First-principles data

single H at an O vacancy in amorphous In-Ga-Sn-Zn-O with atomic ratio In:Ga:Sn:Zn = 2:1:1:2 by HISS (remark: a learned potential made the glass; not checked against measurements; in r2SCAN it would probably ionise first at some sites) -> standard deviation across sites of the minimum activation energy for a single hop of H from a metal to a hydroxyl, in the +1 charge state 0.35 eV
β-Si3N4(0001) with 6.0 NH2 and 6.0 NH per nm², band of the bend of NH bonded to two Si (the lower in wavenumber of 2 such; one mode per cell) at the reacting site before the step N-H* + Ru(EtCp)(dmpd) → N-Ru(EtCp)* + Hdmpd (dmpd = 2,4-dimethylpentadienyl), 1.5 nm² cell by r2SCAN+rVV10 (remark: less sure, as it couples to atoms that were held) -> assigned motion's contribution to the vibrational band 78 %
α-cristobalite SiO2(101) with a single-silanol density of 4.9 nm⁻², band of the O-H stretch of weakly hydrogen-bonded OH bonded to Si (the higher in wavenumber of 2 such; 3 modes per cell) at the reacting site before the step O-H* + RuCpEt(CO)2 → O-Ru(C5H5)(CO)2* + C2H6, computational cell 1.6 nm² in area by rev-vdW-DF2 (remark: such values missed their lab check in r2SCAN+rVV10) -> harmonic vibrational frequency (intensity-weighted average) 3622 1/cm
wurtzite GaN, nearest-neighbor B_{Ga}–Ca_{Ga} pair, spin state with total moment 1 μB for defect charge 0 and 0 μB for defect charge -1 by hybrid DFT (HSE06) -> (0/1−) charge transition level above the VBM 1.05 eV, (0/1−) charge transition level below the CBM 2.16 eV